{"compound": "monoclinic KInSTe", "space_group": "Cc, monoclinic", "method": "PBEsol", "ΔE_f [eV per atom]": -0.78}
{"compound": "Ti6PdCu", "space_group": "Pm-3", "method": "optPBE-vdW", "ΔE_f [eV per atom]": -0.20}
{"compound": "monoclinic SnPbSi4C2Ge4", "space_group": "Cm, monoclinic", "method": "PBEsol", "remark": "doubtful: it relaxed to a cell whose proportions differ from the given one's by over 8%", "ΔE_f [eV per atom]": 0.33}
{"compound": "orthorhombic TiNb2C2", "space_group": "Immm, orthorhombic", "method": "r2SCAN", "ΔE_f [eV per atom]": -0.75}
{"compound": "tetragonal Rb2YH5", "space_group": "I4mm, tetragonal", "method": "r2SCAN", "remark": "doubtful: it relaxed to a cell whose proportions differ from the given one's by over 8%", "ΔE_f [eV per atom]": -0.21}
{"compound": "ZrInSn", "space_group": "Cmcm", "method": "r2SCAN+SOC", "ΔE_f [eV per atom]": -0.43}
{"compound": "tetragonal CaAgCuSi2", "space_group": "I-4m2, tetragonal", "method": "LDA", "ΔE_f [eV per atom]": -0.37}
{"compound": "ScNi4Ga", "space_group": "F-43m", "method": "PBEsol", "ΔE_f [eV per atom]": -0.47}